First-principles data

formula & symmetry & system & theory & remark & result \\
\hline
GaAl3P4 & P-43m & Mo on Al's site, an ordered alloy & hybrid DFT (HSE06) & - & ZPL (h⁺ capture at q = 0) 1.27 eV; Franck–Condon relaxation energy on hole trapping by the 0 charge state 0.12 eV; emission maximum assuming radiative hole capture by a center of charge 0 1.15 eV; 300 K emission peak width (FWHM) for capture of a VBM hole by the 0 charge state 0.18 eV \\
gas-phase dissociative electron attachment e⁻ + RhCp(C2Me2)(CO) → Rh(C2Me2)(CO)⁻ + Cp & - & C2Me2: 2-butyne & PBE0-D3(BJ)//ωB97X-D3(BJ) & not checked against measurements & thermodynamic threshold energy at 0 K 1.81 eV \\